Ca2ZrTiO6 (space group R3) / r2SCAN meta-GGA / mass per unit volume: 4.26 g/cm³ / energy above the lowest-energy combination of other phases: 29 meV per atom / energy of cohesion: 6.65 eV/atom
TiTcH₃ (space group P4/nmm, #129) / r2SCAN meta-GGA / maximum zone-center phonon frequency without the nonanalytic correction: 1385 cm-1 / lowest optic-mode frequency ω_opt,min: 102 cm-1 / vibrational frequency of hydrogen moving in phase with its own copies: 1218 cm-1
calcium silicofluoride (CaSiF₆) (space group R3̄, #148) / r2SCAN+rVV10 / magnetic moment: 0.00 μ_B/atom
Na₂InSn (space group Pmmm, #47), wavelength: 633, thickness: 10 / DFT (PBEsol) / C*_ab: 16 / fraction of incident solar radiation absorbed by a flat surface: 21 % / T_vis (daylight, 10 nm thick film): 45 % / width of the photon-energy range with indefinite permittivity: 0.53 eV / ΔR between polarizations at 633 nm: 69 points
Li₂PdGa₂ (space group I4₁/amd, #141) / DFT (PBE) / ΔE_f: -0.41 eV/atom
BaCu2S2 (space group I4/mmm) / r2SCAN meta-GGA / calculated E_g (direct): 0.74 eV; vs measured: BaCu2S2 (α, Pnma): band gap 2.3 eV
AgMoO₂(AsO₄) (space group Pca2₁, #29) / r2SCANh / calculated E_g (direct): 2.63 eV / mass per unit volume: 4.94 g/cm³
BSeCl (space group Pnma, #62) / r2SCAN+rVV10 / calculated band gap E_g: 2.23 eV